Calculations on AuB4Ba2Ir2Rh in #21 with SCAN+rVV10 yield a density of states within about 0.2 eV of the Fermi energy of 0.335 states/eV per atom. Calculations on Ag2O6TeZn2 in #12 (external pressure of 16 GPa) with PBEsol+U (remark: doubtful: the gap is so narrow that the bands may be crossed or inverted) yield a theoretical band gap of 0.0 eV.